Simulation summary

With r2SCAN, we obtain for CuLi3Nb4O12 [P1] a static dielectric constant of 42. Calculations on BBeLiO3 [P21/c] with PBE0 yield a static dielectric constant of 8. With r2SCAN, we obtain for Al2O7Si2 [C2/c] a static dielectric constant of 6. Calculations on AlCu2InS4 [I-4] with r²SCANh yield a static dielectric constant of 9. Calculations on Ca4MnS5 [I-4] with r²SCAN+rVV10, with HSE06's ε∞ yield a static dielectric constant of 6. With HSE06, we obtain for Cu3S3Sc [R-3] a static dielectric constant of 17. With r²SCAN+U, with HSE06's ε∞, we obtain for Bi2MgMnO6 [C2/c] a static dielectric constant of 44. With PBE0, we obtain for B2 BaS a static dielectric constant of 27. As measured, BaS (Fm-3m) has a static permittivity of 11.3. Calculations on RbNbO(P2O7) [P21/c] with r2SCAN yield a static dielectric constant of 8. Calculations on BaCrO6Te [C2] with r²SCAN, with HSE06's ε∞ yield a static dielectric constant of 12. Calculations on O3SZn4 [I-42m] with r2SCAN yield a static dielectric constant of 10. Calculations on chalcopyrite CdP2Sn [I-42d] with r2SCAN yield a static dielectric constant of 14. Experiment gives it a static permittivity of 11.8 (chalcopyrite). With r²SCAN+rVV10, we obtain for Bi2O5Ti [Cmc21] a static dielectric constant of 34. Calculations on defect chalcopyrite HgIn2Te4 [I-4] with r²SCAN+rVV10 yield a static dielectric constant of 14. Experimentally, HgIn2Te4 (defect stannite, I-42m) has a static permittivity of 11.06 (single crystal, in the basal plane, 300 K, infrared reflectivity). Calculations on Mg3O4Zn [Pm-3m] with r2SCAN yield a static dielectric constant of 12. With r2SCAN, we obtain for Bi2O6W [Pca21] a static dielectric constant of 41. When it is measured, the static permittivity is 60 (russellite, 298 K).